First-principles data

With r²SCAN, we obtain for the point defect Va<sub>Mg</sub>[0] in Ga<sub>2</sub>Mg (Fd-3m) (periodic cell with 48 atoms) (remark: doubtful) an average DOS within approximately ±0.4 eV of the Fermi level of 0.411 states/eV per atom. Calculations on the point defect Zr<sub>Al</sub> (site 1 of 2) in D022 niobium trialuminide (I4/mmm) (on 1 of 27 sublattice sites) with MS-B86bl yield an average DOS within approximately ±0.4 eV of the Fermi level of 0.200 states/eV per atom. With OFR2, we obtain for a neutral Al vacancy (next to 8 Al and 4 Mo) in TiNbMo2Al12 (I4/mmm) (32-atom cell) an average DOS within approximately ±0.4 eV of the Fermi level of 0.248 states/eV per atom. Calculations on the point defect Fe<sub>Ni</sub> in NiRh<sub>5</sub>Ta<sub>2</sub> (Pbam) (on 1 of 4 sublattice sites) with r²SCAN+rVV10 yield an average DOS within approximately ±0.4 eV of the Fermi level of 0.571 states/eV per atom, a spin polarization around the Fermi energy of 3.93 % and a maximum spin magnetic moment on a single atom of 2.838 μ_B. Calculations on the point defect Va<sub>Al</sub>[0] in Al<sub>4</sub>AuPt (P4/mmm) (periodic cell with 24 atoms) with GGA-PBEsol yield an average DOS within approximately ±0.4 eV of the Fermi level of 0.347 states/eV per atom. With WC, we obtain for Re substituting for Si in Ni3Si (Pm-3m) (25% Re) an average DOS within approximately ±0.4 eV of the Fermi level of 0.792 states/eV per atom. With HSE, we obtain for In<sub>8</sub>Ag<sub>4</sub>Sr (C2/m) an average DOS within approximately ±0.4 eV of the Fermi level of 0.283 states/eV per atom. With HSE, we obtain for the point defect Va<sub>Si</sub>[0] (site 4 of 5) in Ni<sub>6</sub>Pt<sub>2</sub>Ge<sub>3</sub>Si<sub>5</sub> (Pm) (periodic cell with 32 atoms) an average DOS within approximately ±0.4 eV of the Fermi level of 0.217 states/eV per atom. With HISS+SOC, we obtain for HfNb2C3 (P-3m1) an average DOS within approximately ±0.4 eV of the Fermi level of 0.224 states/eV per atom. With r²SCAN+SOC, we obtain for BiSn<sub>3</sub>Au<sub>3</sub> (R-3) an average DOS within approximately ±0.4 eV of the Fermi level of 0.406 states/eV per atom. With r²SCAN, we obtain for the point defect In<sub>Al</sub> in AlRh<sub>5</sub> (Cmmm) (on 1 of 6 sublattice sites) an average DOS within approximately ±0.4 eV of the Fermi level of 1.094 states/eV per atom. With mBEEF, we obtain for the point defect Hg<sub>Al</sub> in AlIr<sub>7</sub> (Fm-3m) (on 1 of 4 sublattice sites) an average DOS within approximately ±0.4 eV of the Fermi level of 0.798 states/eV per atom. Calculations on the point defect O<sub>N</sub> (site 1 of 5) in Al<sub>3</sub>Ga<sub>3</sub>N<sub>5</sub>Sb (P3m1) (doped with 5% oxygen) with r²SCAN+rVV10 yield an average DOS within approximately ±0.4 eV of the Fermi level of 0.082 states/eV per atom. With LDA, we obtain for MoTa<sub>2</sub>Zr<sub>2</sub>C<sub>5</sub> (Cm) an average DOS within approximately ±0.4 eV of the Fermi level of 0.314 states/eV per atom. Calculations on the point defect Cd<sub>Mg</sub> (12-fold site) in In<sub>2</sub>ZnMg<sub>6</sub> (P-62m) (on 1 of 18 sublattice sites) with HSE yield an average DOS within approximately ±0.4 eV of the Fermi level of 0.342 states/eV per atom. Calculations on Bi substituting for Nb (4-fold site) in Nb5Si3 (Fmmm) (1 in 20) with rVV10 yield an average DOS within approximately ±0.4 eV of the Fermi level of 0.507 states/eV per atom. With r²SCAN+SOC, we obtain for the point defect Cl<sub>Se</sub> (next to 2 Cu and 2 Rh) in RhCu<sub>2</sub>Se<sub>4</sub> (P2/m) (on 1 of 16 sublattice sites) an average DOS within approximately ±0.4 eV of the Fermi level of 0.426 states/eV per atom. Calculations on the point defect W<sub>V</sub> in VTiZr<sub>2</sub>C<sub>4</sub> (R3m) (on 1 of 4 sublattice sites) with MGGAC yield an average DOS within approximately ±0.4 eV of the Fermi level of 0.250 states/eV per atom. With r²SCAN+SOC, we obtain for the point defect Va<sub>Th</sub>[0] in thorium disilicide (P6/mmm) (periodic cell with 24 atoms) (remark: doubtful) an average DOS within approximately ±0.4 eV of the Fermi level of 0.564 states/eV per atom. With r²SCAN+rVV10, we obtain for Ir<sub>6</sub>FeMo (P4/mmm) (remark: not the ground state) an average DOS within approximately ±0.4 eV of the Fermi level of 0.687 states/eV per atom, a spin polarization around the Fermi energy of 14.92 % and a maximum spin magnetic moment on a single atom of 3.391 μ_B. Calculations on YbBi2O4I (P4/mmm) with GGA-PBEsol yield an average DOS within approximately ±0.4 eV of the Fermi level of 0.472 states/eV per atom. Calculations on the point defect Ca<sub>La</sub>[0] in InLa<sub>2</sub>CaO (P4/mmm) (periodic cell with 30 atoms) with r²SCAN yield an average DOS within approximately ±0.4 eV of the Fermi level of 0.508 states/eV per atom. Calculations on the point defect Va<sub>Bi</sub>[0] (site 1 of 2) in BiPd<sub>3</sub> (Pmma) (periodic cell with 32 atoms) with GGA-PBEsol yield an average DOS within approximately ±0.4 eV of the Fermi level of 0.636 states/eV per atom. Calculations on the point defect Al<sub>Co</sub> (next to 6 Co, 1 Ga and 6 Ge) in GaCo<sub>4</sub>Ge<sub>3</sub> (R3) (on 1 of 16 sublattice sites) with r²SCAN (remark: doubtful) yield an average DOS within approximately ±0.4 eV of the Fermi level of 0.410 states/eV per atom, a spin polarization around the Fermi energy of -4.28 %, a total spin moment per cell of 2.198 μ_B and a maximum spin magnetic moment on a single atom of 0.605 μ_B. With GGA-PBEsol, we obtain for the point defect Va<sub>Sb</sub>[0] in Au<sub>2</sub>Ca<sub>2</sub>AsSb (P3m1) (periodic cell with 24 atoms) an average DOS within approximately ±0.4 eV of the Fermi level of 0.147 states/eV per atom. Experiment gives Fe5Si3 (P63/mcm) an ordered moment of 1.05 μB (D8_8 (Mn5Si3 type), for Fe, 0 K, 4d site). With LAK, we obtain for Fe<sub>5</sub>Si<sub>3</sub> (P6<sub>3</sub>/mcm) an average DOS within approximately ±0.4 eV of the Fermi level of 0.671 states/eV per atom, a spin polarization around the Fermi energy of -61.41 % and a maximum spin magnetic moment on a single atom of 2.428 μ_B. With r²SCAN, we obtain for Ru substituting for Pb in PbO2 (Pnma) (1 in 8) an average DOS within approximately ±0.4 eV of the Fermi level of 0.174 states/eV per atom. With r²SCAN, we obtain for the point defect Li<sub>Au</sub> in AuTi<sub>4</sub>C<sub>2</sub>As (P-6m2) (on 1 of 4 sublattice sites) an average DOS within approximately ±0.4 eV of the Fermi level of 0.628 states/eV per atom. Calculations on S substituting for Te in CrPd5Te (P4/mmm) (1 in 4) with GGA-PBEsol (remark: not the ground state) yield an average DOS within approximately ±0.4 eV of the Fermi level of 0.858 states/eV per atom, a spin polarization around the Fermi energy of 62.85 %, a total spin moment per cell of 14.58 μ_B and a maximum spin magnetic moment on a single atom of 3.240 μ_B. Calculations on HfZr3Sb2P2 (P3m1) with MS-PBEl yield an average DOS within approximately ±0.4 eV of the Fermi level of 0.285 states/eV per atom. Calculations on the point defect Al<sub>Ni</sub> in ZnNiIrNb (I-4m2) (on 1 of 8 sublattice sites) with HSE12 yield an average DOS within approximately ±0.4 eV of the Fermi level of 0.354 states/eV per atom. With HSE12s, we obtain for Mo<sub>4</sub>Ti (R-3m) an average DOS within approximately ±0.4 eV of the Fermi level of 0.464 states/eV per atom.